Computed values

- AlHI adsorbed on Al/Cu-terminated θ-CuAl2(101): rev-vdW-DF2 shortest Al-Cu distance (adsorbate Al, surface Cu) 2.38 Å, shortest aluminum-aluminum bond from adsorbate to surface 2.75 Å, shortest H-Al distance (adsorbate H, surface Al) 1.80 Å, r(Al–H) within the adsorbate 1.70 Å, r(Al–I) within the adsorbate 2.51 Å